First-principles data

Calculations on the C vacancy (V_C) near the Al2O3/4H-SiC(0001) interface (1.4 Å from the Al2O3/4H-SiC(0001) interface (Si face, interface 1), on the SiC side, site bonded to 4 Si) with HSE06 (remark: one site in one model; a metastable level; the defect moves or rebonds away from this site; this method missed its lab check; includes rebonding) yield a vertical level above valence band of 4H-SiC (charge 0 to +1) of 0.43 eV, a relaxation energy after the vertical transition (charge 0 to +1) of 1.37 eV and a mass-weighted displacement ΔQ between the charge states (+1/0) of 12.8 amu^½ Å. Calculations on interstitial C near the SiO2/4H-SiC interfaces on both polar faces (model 3) (1.5 Å into 4H-SiC from interface 1 (Si-face (0001), SiO2/4H-SiC), 2 C + 1 Si bonds at q = +2, 1 C + 3 Si bonds at q = -2) with HSE06 (remark: one site in one model; the defect moves or rebonds away from this site; its depth differs with its charge; this method missed its lab check; includes rebonding) yield a vertical level above valence band of 4H-SiC (charge +1 to 0) of 2.28 eV, a relaxation energy after the vertical transition (charge +1 to 0) of 0.98 eV, a vertical level above valence band of 4H-SiC (charge 0 to +1) of 0.56 eV, a relaxation energy after the vertical transition (charge 0 to +1) of 0.73 eV and a mass-weighted displacement ΔQ between the charge states (+1/0) of 10.8 amu^½ Å.